Calculated properties

- Sn2GeSiO6 (space group R3): DFT-PBEsol ρ 5.076 g/cm³, mean distance to the closest neighbouring atom 1.877 Å, cell length a 4.855 Å, cell parameter along the c axis 20.87 Å, average Sn-site bond length (6 nearest neighbors) 2.709 Å
- Zr2CoAuSn2 (space group R3m): DFT-PBEsol ρ 9.228 g/cm³, mean distance to the closest neighbouring atom 2.606 Å, cell length a 4.418 Å, cell parameter along the c axis 21.58 Å, average Co-site bond length (8 nearest neighbors) 2.633 Å
- AuAgGa6 (space group R-3m): DFT-PBE ρ 7.696 g/cm³, mean distance to the closest neighbouring atom 2.708 Å, cell length a 4.593 Å, cell parameter along the c axis 25.62 Å, average Ga-site bond length (6 nearest neighbors) 2.848 Å
- Pt4GeSi3 (space group R3m): DFT-PBE ρ 12.48 g/cm³, mean distance to the closest neighbouring atom 2.516 Å, cell length a 7.044 Å, cell parameter along the c axis 8.703 Å, average Pt-site bond length (13 nearest neighbors) 2.977 Å
- WP (space group P-6m2): DFT-PBEsol ρ 12.51 g/cm³, mean distance to the closest neighbouring atom 2.447 Å, cell length a 3.211 Å, cell parameter along the c axis 3.193 Å, average W-site bond length (6 nearest neighbors) 2.447 Å [observed: WP (MnP type, Pnma): density 12.06 g/cm³ (direct density measurement)]
- β-cristobalite-type GeO2 (space group No. 122): DFT-PBEsol ρ 3.599 g/cm³, cell length a 5.075 Å, cell parameter along the c axis 7.498 Å [observed: GeO2 (α, tetragonal, P42/mnm): density 6.239 g/cm³ (293 K)]
- Mo9PtTiCu (space group No. 99): DFT-PBEsol ρ 10.75 g/cm³, mean distance to the closest neighbouring atom 2.702 Å, cell length a 3.821 Å, cell parameter along the c axis 12.39 Å, average Ti-site bond length (12 nearest neighbors) 2.859 Å
- SnPtS4 (space group No. 10): PBE+D3(BJ) ρ 6.105 g/cm³, mean distance to the closest neighbouring atom 2.428 Å, cell length a 5.302 Å, unit-cell edge length b 3.628 Å, cell parameter along the c axis 6.251 Å, ∠(a, c) of the conventional cell 90.77 degrees